Crystal  Symmetry  Case  Method  Remark  Result
diamond cubic Si  -  Fe(i)-Au(Si), charge 0, spin 3/2, about Cs symmetry, nucleus: Fe with 9 Si at 2.40 to 2.91 Å and 1 Au at 2.56 Å, part of the defect and with the most spin  DD-PBE0 on HSE06 geometries  -  net spin on the atom (in its Voronoi cell) 2.516 electrons
Ti(OiPr)4 adsorbed on chlorinated rutile TiO2(110), with 2.6 terminal Cl and 2.6 bridging Cl per nm²  -  coverage 0.44 per nm², intact  rev-vdW-DF2//r2SCAN+rVV10  not checked against measurements; partly dissociated, with a bond stretched by over 18%; depends on the slab's thickness; a bond of the surface opens  adsorption energy (negative if bound) -1.37 eV
ordered In0.75Al0.25As  P-43m, No. 215  Bi(As) center, an ordered alloy, in the growth that favours it most, with chemical potentials relative to the elements of 0 eV for Bi and -0.64 eV for As  r2SCAN+rVV10 with HSE06 band edges  the defect may not keep this charge in a larger cell; not checked against measurements  formation energy with Fermi level at valence band top (charge +2) 1.46 eV
gas-phase protolysis SiH(N(CH3)2)3 + CH3SH → Si(N(CH3)2)3(SCH3) + H2  -  -  PW6B95-D3(BJ)//ωB97X-D3(BJ)  the same calculation in ωB97M-V missed its lab check on activation energies  activation enthalpy at 298 K (from separated reactants, singlet path) 159.3 kJ/mol